{"formula": "bare Rh(111) slab", "case": "surface Rh atom (bonded to 9 Rh, and to Cl of the adsorbate; 0.1 Å above the adsorbate-free surface's top heavy atom; one of 3 alike) beside intact adsorbed BCl3, θ = 1.01 nm⁻²", "xc": "PBEsol ΔSCF on r2SCAN+rVV10 geometries", "remark": "its lab check passed, but had no case like this; at best metastable, as a reacted form is lower", "Rh 3d5/2 binding energy (referenced to the Fermi level, calibrated to one measured line) [eV]": 306.86, "XPS chemical shift of Rh 3d5/2 from the substrate component [eV]": -0.36}